Computed values

Cu2IN2Sc [P-6m2], (11-20) slab, thickness t = 9.7 Å | DFT-LDA | density of electronic states g(E) within roughly 0.2 eV on either side of the Fermi level: 0.613 states/eV per atom
CdI2-type platinum diselenide | GGA-PBEsol | density of electronic states g(E) within roughly 0.2 eV on either side of the Fermi level: 0.249 states/eV per atom | avg. Fermi velocity v_F: 4.821 10⁵ m/s
beta-iron monoboride, (010) slab, thickness t = 4.4 Å | GGA-PBE | density of electronic states g(E) within roughly 0.2 eV on either side of the Fermi level: 0.889 states/eV per atom | electron spin polarization in an energy window around E_F: -34.60 % | max. atomic spin moment m_s: 1.610 μ_B
titanium monosilicide (TiSi) [Fm-3m], (110) slab, thickness t = 8.9 Å | GGA-PBEsol | density of electronic states g(E) within roughly 0.2 eV on either side of the Fermi level: 0.691 states/eV per atom
cobalt (Co) [Fm-3m] | r2SCAN meta-GGA (remark: doubtful) | density of electronic states g(E) within roughly 0.2 eV on either side of the Fermi level: 2.007 states/eV per atom | avg. Fermi velocity v_F: 3.257 10⁵ m/s
TaW3 [R-3m], (0001) surface, 5.6 Å film | GGA-PBE | density of electronic states g(E) within roughly 0.2 eV on either side of the Fermi level: 0.955 states/eV per atom
Bi2Ca [Cmcm] | GGA-PBEsol | density of electronic states g(E) within roughly 0.2 eV on either side of the Fermi level: 0.379 states/eV per atom
FNiV [R3m], (11-20) slab, thickness t = 6.6 Å | revPBE | density of electronic states g(E) within roughly 0.2 eV on either side of the Fermi level: 0.951 states/eV per atom